Simulation summary

With ωB97M-V/SMD//B3LYP-D4, we obtain for the reaction Ge(GeH3)(OH)F-GeH3 + H2O (Ge-Ge cleavage, aqueous, Ge cluster model) (extra explicit H2O: 3, medium: pure water, mechanism: associative) (remark: this method missed its lab check; ωB97M-V's barriers for Ge and SiGe are far above those from measured etch rates) a Gibbs free energy barrier at 25 °C (largest rise from the reactants or any preceding minimum) of 138.0 kJ mol⁻¹ and a log10 of the pseudo-first-order Eyring rate constant per bond in s⁻¹ at 25 °C in pure water of -11.4. Calculations on the aqueous cleavage of the Si-C bond of Si(OH)2-CH2 in the ring Si(OH)2CH2(SiH2CH2) (a cluster model of SiC or SiCO) by HF2⁻ (3 added explicit waters, c(etchant) = 1 mol/L, along the associative path) with ωB97M-V/SMD//B3LYP-D4 (remark: this method missed its lab check) yield a Gibbs free energy barrier at 25 °C (largest rise from the reactants or any preceding minimum) of 75.8 kJ mol⁻¹, a log10 of the pseudo-first-order Eyring rate constant per bond in s⁻¹ at 25 °C and 1 mol/L etchant of -0.5 and a log10 of the bimolecular Eyring rate constant per bond (L mol⁻¹ s⁻¹, 25 °C, dilute limit) of -0.5. With ωB97M-V/SMD//B3LYP-D4, we obtain for the aqueous cleavage of the Si-C bond of SiF3-CH=CH2 (a cluster model of a low-k film, as made or after a plasma) by OH⁻ (3 further explicit waters, etchant at 1 mol/L, an alternative to the lowest path found, associative path) (remark: this method missed its lab check; rough, as a constrained structure stands in for a saddle) a Gibbs free energy barrier at 25 °C (largest rise from the reactants or any preceding minimum) of 130.0 kJ mol⁻¹. Calculations on the reaction of InF2(H2O)–OIn(OH)2(H2O) (model compound for In2O3) with HF and the H3O⁺ ion that cleaves the In–O linkage in water (3 additional explicit water molecules, 1 M preassociated etchant, incoming ligand binds to the metal first) with ωB97M-V/SMD//B3LYP-D4 (remark: this method missed its lab check; the metal has fewer neighbors than in many solids, so may react far more easily than its film; the metal may hold too few waters; ωB97M-V's barriers on metals are below measured ones; forms with a further bridge, which can be much lower, were left out) yield a Gibbs free energy barrier at 25 °C (largest rise from the reactants or any preceding minimum) of 48.7 kJ mol⁻¹ and a base-10 logarithm of the per-bond Eyring rate in s⁻¹ at 25 °C and a pre-associated etchant concentration of 1 mol L⁻¹ of 4.3. With ωB97M-V/C-PCM//B3LYP-D4, we obtain for the cleavage of the Si–Si bond in the Si cluster model SiF3-SiH(SiH3)2 by aqueous F⁻ (3 additional explicit waters, etchant concentration 1 mol/L, associative mechanism, alternative to the lowest-energy path located) (remark: this method missed its lab check; rough, as a constrained structure stands in for a saddle) a Gibbs free energy barrier at 25 °C (largest rise from the reactants or any preceding minimum) of 54.8 kJ mol⁻¹. Calculations on the aqueous cleavage of the Si-O bond of Si(OH)2F-OH by HF2⁻ with NH4⁺ (3 extra explicit H2O, [preassociated etchant] = 1 M, associative mechanism) with DLPNO-CCSD(T)/CBS//B3LYP-D4 plus ωB97M-V/SMD solvation (remark: this method missed its lab check) yield a Gibbs free energy barrier at 25 °C (largest rise from the reactants or any preceding minimum) of 34.8 kJ mol⁻¹ and a base-10 logarithm of the per-bond Eyring rate in s⁻¹ at 25 °C and a pre-associated etchant concentration of 1 mol L⁻¹ of 6.7. Calculations on the aqueous oxidation of the Si-B bond of SiH2(OH)-BH3⁻ (a cluster model of boron-doped silicon) by H2O2 with NH3 (3 further explicit waters, etchant at 1 mol/L, its parts already together, one-step oxidation) with r2SCAN-D4/SMD//B3LYP-D4 (remark: this method missed its lab check) yield a Gibbs free energy barrier at 25 °C (largest rise from the reactants or any preceding minimum) of 62.2 kJ mol⁻¹ and a base-10 logarithm of the per-bond Eyring rate in s⁻¹ at 25 °C and a pre-associated etchant concentration of 1 mol L⁻¹ of 1.9. Calculations on the aqueous cleavage of the Ti-O bond of Ti(OH)3-OTi(OH)3 (a cluster model of TiO2) by H3PO4 (4 further explicit waters, etchant at 1 mol/L, a path on which the metal first binds the new group) with ωB97M-V/C-PCM//B3LYP-D4 (remark: this method missed its lab check; a lower path may exist; the metal has fewer neighbors than in many solids, so may react far more easily than its film; the metal may hold too few waters; ωB97M-V's barriers on metals are below measured ones; forms with a further bridge, which can be much lower, were left out) yield a Gibbs free energy barrier at 25 °C (largest rise from the reactants or any preceding minimum) of 47.9 kJ mol⁻¹ and a log10 of the pseudo-first-order Eyring rate constant per bond in s⁻¹ at 25 °C and 1 mol/L etchant of 4.4. Calculations on Si-O bond breaking by H2O in the water-solvated Si(OH)2F-OSi(OH)3 cluster model of SiO2 (1 further explicit water, in pure water, an alternative to the lowest path found, associative path) with PBE0-D3(BJ)/SMD//B3LYP-D4 (remark: this method missed its lab check) yield a Gibbs free energy barrier at 25 °C (largest rise from the reactants or any preceding minimum) of 80.1 kJ mol⁻¹. Calculations on the reaction of Sn(OH)–OSnOH (model compound for SnO) with HF and the H3O⁺ ion that cleaves the Sn–O linkage in water (3 additional explicit water molecules, 1 M preassociated etchant, incoming ligand binds to the metal first) with ωB97M-V/C-PCM//B3LYP-D4 (remark: this method missed its lab check; rough, as its top isn't a saddle; the metal has fewer neighbors than in many solids, so may react far more easily than its film; the metal may hold too few waters; ωB97M-V's barriers on metals are below measured ones; forms with a further bridge, which can be much lower, were left out) yield a Gibbs free energy barrier at 25 °C (largest rise from the reactants or any preceding minimum) of 39.1 kJ mol⁻¹ and a base-10 logarithm of the per-bond Eyring rate in s⁻¹ at 25 °C and a pre-associated etchant concentration of 1 mol L⁻¹ of 5.9. With LC-ωPBE-D3(BJ)/SMD//B3LYP-D4, we obtain for aqueous-phase H2SO5 oxidation of the Si-H bond, with Si(OSiH3)3-H as a cluster model of the native oxide of silicon (3 extra waters included explicitly, relative to the preassociated etchant at 1 M, multistep oxidation path) (remark: this method missed its lab check) a Gibbs free energy barrier at 25 °C (largest rise from the reactants or any preceding minimum) of 135.7 kJ mol⁻¹ and a base-10 logarithm of the per-bond Eyring rate in s⁻¹ at 25 °C and a pre-associated etchant concentration of 1 mol L⁻¹ of -11.0. Calculations on the scission by aqueous OH⁻ of the Ti–N bond in a TiF3-NH2 cluster modeling the oxidized surface of titanium nitride (hydrolytic pathway, 1 M etchant, 3 added explicit waters) with ωB97M-V/C-PCM//B3LYP-D4 (remark: this method missed its lab check; the metal has fewer neighbors than in many solids, so may react far more easily than its film; the metal may hold too few waters; ωB97M-V's barriers on metals are below measured ones) yield a Gibbs free energy barrier at 25 °C (largest rise from the reactants or any preceding minimum) of 22.6 kJ mol⁻¹ and a log10 of the pseudo-first-order Eyring rate constant per bond in s⁻¹ at 25 °C and 1 mol/L etchant of 8.8. Calculations on the wet-etch step in which HF in water breaks the In-As bond of the InAs cluster model In(OH)2(H2O)-AsH2 (4 extra explicit H2O, [etchant] = 1 M, incoming ligand coordinates to the metal first) with r2SCAN-D4/SMD//B3LYP-D4 (remark: this method missed its lab check; the metal has fewer neighbors than in many solids, so may react far more easily than its film; the metal may hold too few waters; ωB97M-V's barriers on metals are below measured ones) yield a Gibbs free energy of activation ΔG‡ at 25 °C for the greatest climb from the reactants or any previously reached minimum (whether or not on the path) of 88.1 kJ mol⁻¹ and a log10 of the pseudo-first-order Eyring rate constant per bond in s⁻¹ at 25 °C and 1 mol/L etchant of -2.6. With PBE0-D3(BJ)/SMD//B3LYP-D4, we obtain for the SiH2(OH)-GeH3 + OH⁻ + N(CH3)4⁺ reaction (aqueous, Si-Ge cleavage, SiGe cluster model) (3 extra explicit H2O, [preassociated etchant] = 1 M, associative mechanism) (remark: this method missed its lab check; ωB97M-V's barriers for Ge and SiGe are far above those from measured etch rates) a Gibbs free energy barrier at 25 °C (largest rise from the reactants or any preceding minimum) of 51.7 kJ mol⁻¹ and a base-10 logarithm of the per-bond Eyring rate in s⁻¹ at 25 °C and a pre-associated etchant concentration of 1 mol L⁻¹ of 3.7. With PBE0-D3(BJ)/SMD//B3LYP-D4, we obtain for Ge-Si bond breaking by H2O, with assistance from NH3, in the water-solvated Ge(SiH3)2(OH)-SiH3 cluster model of SiGe (3 extra explicit H2O, [etchant] = 1 M, direct, adduct-free alternative to the lowest pathway found) (remark: this method missed its lab check; rough, as a constrained structure stands in for a saddle; ωB97M-V's barriers for Ge and SiGe are far above those from measured etch rates) a Gibbs free energy barrier at 25 °C (largest rise from the reactants or any preceding minimum) of 119.1 kJ mol⁻¹. With ωB97M-V/SMD//B3LYP-D4, we obtain for the aqueous cleavage of the Si-H bond of Si-H at a corner of a ten-atom cage cut from silicon and capped with H, as on a (111) face (a cluster model of silicon) by water (helped by H3PO4) (3 extra explicit H2O, [etchant] = 1 M, direct, adduct-free alternative to the lowest pathway found) (remark: this method missed its lab check) a Gibbs free energy barrier at 25 °C (largest rise from the reactants or any preceding minimum) of 166.7 kJ mol⁻¹. Calculations on the GeH2(OH)-SiH3 + OH⁻ + N(CH3)4⁺ reaction (aqueous, Ge-Si cleavage, SiGe cluster model) (3 extra explicit H2O, preassociated etchant at 1 mol/L, alternative to the lowest path found, direct route, no adduct) with r2SCAN-D4/SMD//B3LYP-D4 (remark: this method missed its lab check; ωB97M-V's barriers for Ge and SiGe are far above those from measured etch rates) yield a Gibbs free energy barrier at 25 °C (largest rise from the reactants or any preceding minimum) of 91.7 kJ mol⁻¹. Calculations on In-N bond breaking by H2O in the water-solvated In(OH)2(H2O)-NHIn(OH)2(H2O) cluster model of InN (hydrolysis pathway, in pure water, 3 extra water molecules treated explicitly) with ωB97M-V/SMD//B3LYP-D4 (remark: this method missed its lab check; the metal has fewer neighbors than in many solids, so may react far more easily than its film; the metal may hold too few waters; ωB97M-V's barriers on metals are below measured ones; forms with a further bridge, which can be much lower, were left out) yield a Gibbs free energy barrier at 25 °C (largest rise from the reactants or any preceding minimum) of 56.3 kJ mol⁻¹ and a log10 of the pseudo-first-order Eyring rate constant per bond in s⁻¹ at 25 °C in pure water of 2.9. With ωB97M-V/SMD//B3LYP-D4, we obtain for the breaking of the Si-O bond in a cluster model of SiO2, Si(OSiH3)F2-OSiH3, on reaction with HF2⁻ in the aqueous phase (6 additional explicit waters, etchant concentration 1 mol/L, associative mechanism, alternative to the lowest-energy path located) (remark: this method missed its lab check) a Gibbs free energy barrier at 25 °C (largest rise from the reactants or any preceding minimum) of 35.4 kJ mol⁻¹. Calculations on the splitting in aqueous solution, by the F⁻ anion with the NH4⁺ cation, of the Si–N bond in the Si(NHSiH3)(NH2)2-NH2 cluster used to model silicon nitride (reactants plus 3 explicit H2O, preformed etchant complex conc. 1 M, associative mechanism, alt. to lowest path found) with ωB97M-V/SMD//B3LYP-D4 (remark: this method missed its lab check; ωB97M-V's Si-N barriers are far below those from measured etch rates) yield a Gibbs free energy barrier at 25 °C (largest rise from the reactants or any preceding minimum) of 37.6 kJ mol⁻¹. Calculations on the SiH(GeH3)2-GeH3 + HF2⁻ + NH4⁺ reaction (aqueous, Si-Ge cleavage, SiGe cluster model) (3 extra explicit H2O, [preassociated etchant] = 1 M, associative mechanism) with r2SCAN-D4/SMD//B3LYP-D4 (remark: this method missed its lab check; ωB97M-V's barriers for Ge and SiGe are far above those from measured etch rates) yield a Gibbs free energy barrier at 25 °C (largest rise from the reactants or any preceding minimum) of 98.2 kJ mol⁻¹ and a base-10 logarithm of the per-bond Eyring rate in s⁻¹ at 25 °C and a pre-associated etchant concentration of 1 mol L⁻¹ of -4.4. Calculations on the reaction Si(OH)3-SiH2SiH3 + HF2⁻ (Si-Si cleavage, aqueous, Si cluster model) (3 added explicit waters, c(etchant) = 1 mol/L, along the associative path) with LC-ωPBE-D3(BJ)/SMD//B3LYP-D4 (remark: this method missed its lab check) yield a Gibbs free energy barrier at 25 °C (largest rise from the reactants or any preceding minimum) of 68.8 kJ mol⁻¹ and a log10 of the pseudo-first-order Eyring rate constant per bond in s⁻¹ at 25 °C and 1 mol/L etchant of 0.7. With r2SCAN-D4/SMD//B3LYP-D4, we obtain for the aqueous cleavage of the Si-O bond of Si(OH)3-OH by water (helped by NH4⁺) (3 additional explicit waters, etchant concentration 1 mol/L, associative mechanism, alternative to the lowest-energy path located) (remark: this method missed its lab check) a Gibbs free energy barrier at 25 °C (largest rise from the reactants or any preceding minimum) of 75.7 kJ mol⁻¹. With ωB97M-V/SMD//B3LYP-D4, we obtain for the aqueous cleavage of the Si-N bond of Si(OPO(OH)2)(OH)2-NHSiH3 (a cluster model of nitride in phosphoric acid) by HF with H3PO4 (3 extra explicit H2O, [preassociated etchant] = 1 M, associative mechanism) (remark: this method missed its lab check; ωB97M-V's Si-N barriers are far below those from measured etch rates) a Gibbs free energy of activation ΔG‡ at 25 °C for the greatest climb from the reactants or any previously reached minimum (whether or not on the path) of 63.7 kJ mol⁻¹ and a base-10 logarithm of the per-bond Eyring rate in s⁻¹ at 25 °C and a pre-associated etchant concentration of 1 mol L⁻¹ of 1.6. With PBE0-D3(BJ)/SMD//B3LYP-D4, we obtain for the aqueous cleavage of the Si-N bond of Si(OSi(OH)3)(OH)2-NHSiH3 (a cluster model of nitride with silica on it) by H2PO4⁻ (3 added explicit waters, c(etchant) = 1 mol/L, along the associative path) (remark: this method missed its lab check; ωB97M-V's Si-N barriers are far below those from measured etch rates) a Gibbs free energy barrier at 25 °C (largest rise from the reactants or any preceding minimum) of 47.2 kJ mol⁻¹ and a log10 of the pseudo-first-order Eyring rate constant per bond in s⁻¹ at 25 °C and 1 mol/L etchant of 4.5. Calculations on the aqueous oxidation of the Si-H bond of Si(SiH3)2(OH)-H (a cluster model of silicon) by H2O2 with NH3 (3 further explicit waters, etchant at 1 mol/L, its parts already together, an alternative to the lowest path found, one-step oxidation) with ωB97M-V/C-PCM//B3LYP-D4 (remark: this method missed its lab check; probably too high, as this functional overestimates saddles with a long O-O bond) yield a Gibbs free energy barrier at 25 °C (largest rise from the reactants or any preceding minimum) of 107.9 kJ mol⁻¹. With PBE0-D3(BJ)/SMD//B3LYP-D4, we obtain for the aqueous cleavage of the Si-O bond of Si(OSiH3)2(O⁻)-OSiH3 (a cluster model of SiO2 in an alkali) by OH⁻ (3 further explicit waters, etchant at 1 mol/L, associative path) (remark: this method missed its lab check; continuum solvation is poor at so high a charge) a Gibbs free energy barrier at 25 °C (largest rise from the reactants or any preceding minimum) of 81.1 kJ mol⁻¹ and a log10 of the pseudo-first-order Eyring rate constant per bond in s⁻¹ at 25 °C and 1 mol/L etchant of -1.4. Calculations on Ge-Si bond breaking by H2O in the water-solvated GeH2F-SiH3 cluster model of SiGe (extra explicit H2O: 3, medium: pure water, mechanism: direct with no adduct) with PBE0-D3(BJ)/SMD//B3LYP-D4 (remark: this method missed its lab check; ωB97M-V's barriers for Ge and SiGe are far above those from measured etch rates) yield a Gibbs free energy barrier at 25 °C (largest rise from the reactants or any preceding minimum) of 156.6 kJ mol⁻¹ and a log10 of the pseudo-first-order Eyring rate constant per bond in s⁻¹ at 25 °C in pure water of -14.6. With LC-ωPBE-D3(BJ)/SMD//B3LYP-D4, we obtain for the aqueous cleavage of the Si-Si bond of SiF-Si at a corner of a ten-atom cage cut from silicon and capped with H, as on a (111) face (a cluster model of silicon) by water (helped by NH3) (3 further explicit waters, etchant at 1 mol/L, associative path) (remark: this method missed its lab check) a Gibbs free energy barrier at 25 °C (largest rise from the reactants or any preceding minimum) of 62.8 kJ mol⁻¹ and a log10 of the pseudo-first-order Eyring rate constant per bond in s⁻¹ at 25 °C and 1 mol/L etchant of 1.8. Calculations on the aqueous etch step in which water, assisted by NH3, cleaves the Si-Si bond of the Si cluster model SiH2F-SiH3 (3 added explicit waters, c(etchant) = 1 mol/L, along the associative path) with ωB97M-V/SMD//B3LYP-D4 (remark: this method missed its lab check) yield a Gibbs free energy barrier at 25 °C (largest rise from the reactants or any preceding minimum) of 40.7 kJ mol⁻¹, a log10 of the pseudo-first-order Eyring rate constant per bond in s⁻¹ at 25 °C and 1 mol/L etchant of 5.7 and a log10 of the bimolecular Eyring rate constant per bond (L mol⁻¹ s⁻¹, 25 °C, dilute limit) of 5.7. Calculations on Si–Si bond oxidation in SiH(SiH3)(OH)-SiH3 (Si cluster model) by aqueous ClO⁻ (3 further explicit waters, etchant at 1 mol/L, a second alternative to the lowest path found, multistep oxidation) with r2SCAN-D4/SMD//B3LYP-D4 (remark: this method missed its lab check; only the oxidant's O transfer was searched, and its Cl transfer may be much faster) yield a Gibbs free energy barrier at 25 °C (largest rise from the reactants or any preceding minimum) of 35.7 kJ mol⁻¹. With ωB97M-V/SMD//B3LYP-D4, we obtain for the aqueous cleavage of the Sn-O bond of Sn(OH)3-OSn(OH)3 (a cluster model of SnO2) by water (3 further explicit waters, in pure water, hydrolysis) (remark: this method missed its lab check; the metal has fewer neighbors than in many solids, so may react far more easily than its film; the metal may hold too few waters; ωB97M-V's barriers on metals are below measured ones; forms with a further bridge, which can be much lower, were left out) a Gibbs free energy barrier at 25 °C (largest rise from the reactants or any preceding minimum) of 47.2 kJ mol⁻¹ and a log10 of the pseudo-first-order Eyring rate constant per bond in s⁻¹ at 25 °C in pure water of 4.5.